First-principles data

fluorite-type lead(II) fluoride, +1.5% [110]/[001] shear strain | DFT-PBE | strain energy 0.248 meV atom⁻¹ | shear stress σs 0.302 GPa
manganese chloride (C2/m), +2% uniaxial strain parallel to [100] | DFT-HSE06 | maximum spin magnetic moment on a single atom 4.554 μ_B
YNbSe₄ (P6̄m2), lattice parameters set to ScNbSe₄ values | PBE+D3(BJ) | DOS within ~0.2 eV of EF 1.008 states/eV per atom
SnGeS₂ (Pmn2₁) | DFT-PBE | reciprocal of the direction-averaged inverse hole effective mass 0.316 mₑ
AuZn₂Ga₂ (Ccc2), (010) in-plane biaxial strain of -1% | DFT-PBE | volume per atom 18.0 Å^3/atom
luzonite-type Ga₃InAs₄ | DFT-PBEsol | Vickers hardness (empirical model) 5.532 GPa | longitudinal sound velocity vl (polycrystalline) 4.555 km s⁻¹ | transverse wave speed cT in a polycrystalline solid 2.607 km s⁻¹ | Debye temperature from elastic wave velocities 298.9 K
tausonite (STO) | DFT-PBEsol | E_f -3.28 eV per atom [experimental value: formation enthalpy -400.9 kcal/mol (298 K)]
Mg₂ZnO₃ (P3m1), (0001) in-plane biaxial strain of +0.8% | DFT (LDA) | lattice strain Δd/d0 of the (0001) planes -1.140 %
Ruddlesden-Popper Sr₂ZrO₄, +0.5% uniaxial strain parallel to [110] | DFT-r2SCAN | strain energy 0.144 meV atom⁻¹ | stress along the uniaxial loading direction (positive for tension) 0.798 GPa
cubic molybdenum monocarbide | DFT-PBE | volume per atom 10.4 Å^3/atom
SiO2 (P6222), -3% uniaxial strain along [1-100] | DFT-PBEsol | electron effective mass m* 0.52 mₑ [experimental value: SiO2 (amorphous): electron mass 0.5 m_e (film, tunnelling effective mass, thermally grown thin oxide, Fowler-Nordheim tunnelling)]
YInN₂ (P4/nmm), -0.8% uniaxial strain parallel to [110] | DFT-PBE | strain energy 0.629 meV atom⁻¹ | stress along the uniaxial loading direction (positive for tension) -1.720 GPa